Simulation summary

r2SCAN+rVV10 run on Pb3Ag [P4/mmm] finished: E_form = 0.05 eV atom⁻¹